First-principles data

formula; symmetry; case; functional; cell volume per atom [Å³/atom]
Ba₈PbGe₃ (barium lead germanide); Pm, #6; -; r2SCAN+rVV10; 39.6
SrNiZnP₂ (strontium nickel zinc phosphide); P4/nmm, #129; spin-restricted; r2SCAN meta-GGA; 18.4
Rh-Hg-Bi compound Rh₂HgBi₆; R3̄, #148; -; r2SCAN+D4; 26.4
MoBe₄Si (molybdenum beryllium silicide); F4̄3m, #216; -; r2SCAN meta-GGA; 9.7